{"formula": "ZrMoWTiO8", "sg": "Pm", "xc": "GGA-PBE", "remark": "doubtful: it includes the strain energy of another functional's geometry", "enthalpy of formation [eV/atom]": -2.4}
{"formula": "La2MnSiO6", "sg": "P4/mmm", "xc": "GGA-PBE", "remark": "doubtful: it includes the strain energy of another functional's geometry", "enthalpy of formation [eV/atom]": -2.8}
{"formula": "BaMg2P2", "sg": "P-3m1", "xc": "RPBE", "enthalpy of formation [eV/atom]": -0.9}
{"formula": "ErAgSn", "sg": "F-43m", "xc": "GGA-PBEsol", "enthalpy of formation [eV/atom]": -0.5}